Calculated properties

Within r²SCAN, In transport along the (10-11)/[1-210] symmetric tilt grain boundary in hexagonal close-packed Ru (remark: this method missed its lab check) is found to have an energy of substitutional In relative to the lowest-energy In configuration there of 0.00 eV and an energy of the In_Ru–V_Ru pair relative to the most stable In state there of 1.27 eV.